| crystal | symmetry | system | functional | result |
|---|---|---|---|---|
| V2MgTe2Se | Ama2 | - | r²SCAN linear response, mean field | mean-field T_N from linear-response exchange constants 543 K |
| La2NiO4 | I4/mmm | - | r²SCAN linear response, mean field | mean-field T_N from linear-response exchange constants 597 K |
| Cr2Co3F15 | C2/c | transition: Néel | r²SCAN+U linear response | mean-field T_N from linear-response exchange constants 407 K; Weiss constant θ from linear-response Jij -309 K; magnon bandwidth from linear-response theory 60 meV; spin-wave velocity (linear response) 13.3 km/s |
| Rb7Pd6PtF21 | R-3 | - | r²SCAN linear response, mean field | mean-field T_N from linear-response exchange constants 1066 K |
| LaAcNi2O5 | P4/mmm | - | r²SCAN linear response, mean field | mean-field T_N from linear-response exchange constants 627 K |
| KFePdF6 | Pmmm | - | r²SCAN linear response, mean field | mean-field T_N from linear-response exchange constants 1005 K |
| FeCsO2 | Ima2 | transition: Néel | r²SCAN linear response, mean field | mean-field T_N from linear-response exchange constants 1638 K |